CdZnSi2As4 [I-4]; r2SCAN; elastic constant (C11): 112 GPa; elastic constant (C12): 50.6 GPa; elastic constant (C13): 55.7 GPa; elastic constant (C33): 104 GPa; elastic constant (C44): 54.2 GPa; elastic constant (C66): 50.8 GPa
rhombohedral YBiNi2O6 [R3]; r2SCAN+U and HSE06; elastic constant (C11): 259 GPa; elastic constant (C12): 133 GPa; elastic constant (C13): 101 GPa; elastic constant (C33): 186 GPa; elastic constant (C44): 76.8 GPa; elastic constant (C14): -5.2 GPa